Simulation summary

Compound	Space group	Case	Functional	Result
V2N (divanadium nitride)	P-31m, No. 162	Sb_i diffusion	r2SCAN meta-GGA	Bader charge of Sb (in the lowest state) -1.03 e; magnetic moment of Sb (in the lowest state) 0 μB; relaxation volume (in the lowest state) 24.8 Å³; shortest Sb-V distance (in the lowest state) 2.38 Å
Ti2CN	I41/amd, No. 141	Sb_i diffusion, an ordered alloy	r2SCAN meta-GGA	Bader charge of Sb (at the transition state) 1.26 e; magnetic moment of Sb (at the transition state) 0 μB; relaxation volume (at the transition state) 33.9 Å³; shortest Sb-N distance (at the transition state) 1.98 Å; shortest Sb-C distance (at the transition state) 2.00 Å; shortest Sb-Ti distance (at the transition state) 2.33 Å